- hydroxylated (-111) face of monoclinic-phase HfO2 bearing 2.3 terminal and 2.3 bridging OH groups per square nanometer, Hf atom (in ClHHfO; bonded to O and Cl, and to 2 O of the surface) of the adsorbed product of the step (O)2HfCl2* + H2O → (O)2HfCl(OH)* + HCl (earlier: HfCl4 binds at O-H and loses Cl as HCl, then the grafted group loses Cl as HCl to another O-H), adsorption density 0.76 nm⁻²: HSE06 ΔSCF on r²SCAN+rVV10 geometries (remark: its lab check passed, but had no case like this; its calibration, in a metal, may not carry over; the product may have lower forms; less sure for a transition metal in a compound) Hf 4f7/2 XPS binding energy referred to the vacuum level of the surface before adsorption and calibrated to a single measured peak 21.77 eV